compound, space group, functional, mean distance from Ag to its 12 nearest neighbours [Å]
HfLi2Ag2Hg, No. 8, r²SCAN, 2.965